[the study of a defect (r2SCAN, against HSE06's band edges)] Bi₂Mg₄O₉ [P-3c1, No. 165], point defect Fᵢ: defect formation energy at mid-gap under the most favorable growth conditions = 2.42 eV, ΔE_f of the interstitial (E_F at mid-gap, μ of the pure element) = -0.42 eV
[r2SCAN+rVV10] GeAsTe₂ [P4/mmm, No. 123], point defect Nᵢ: binding energy of a single interstitial N atom = -1.18 eV, relaxation volume of one N interstitial = 89.5 Å3, change in total magnetization of the cell upon insertion of one N atom = 0.00 μB
[r2SCAN+rVV10] ordered CuGaTe₀.₅S₁.₅ [C2, No. 5], point defect V_Te⁰: change in total cell magnetization due to one vacancy = 0.00 μB
[DFT (r2SCAN)] Ta₅Ni₈(01-18) surface [R-3m, No. 166], no spin: work function = 4.25 eV
[DFT (r2SCAN)] LaPdTl [P-62m, No. 189], point defect V_Pd⁰: change in total cell magnetization due to one vacancy = 0.00 μB
[r2SCANh] PbBe15Te8S8 [C2]: magnetization M = 0.00 μ_B/atom
[RPBE] B2 RuGa(110) surface [Pm-3m, No. 221]: ΔE_ads of undissociated H₂O at the RPBE level = -0.14 eV
[an estimate of Ce³⁺'s light (r2SCAN+U ΔSCF and a learned potential's force constants, scaled to measurement)] B-type Gd₂Si₂O₇: estimated Ce³⁺ 5d→4f emission energy = 3.30 eV
[DFT (r2SCAN)] InNb3O9 [P21], neutral O vacancy, O-rich: formation enthalpy = 4.46 eV
[HSE06+D3] ZnSnC₈O₈N₁₂H₂₀Cl₄ [P-1, No. 2]: theoretical band gap E_g = 4.61 eV
[r2SCAN+rVV10] La₃Ni₂Sn₃ [Cmcm, No. 63]: bulk elastic modulus = 73 GPa
[r2SCAN+rVV10] PbSe2 [I4/mcm], (112) surface: γ_surf = 0.39 J/m²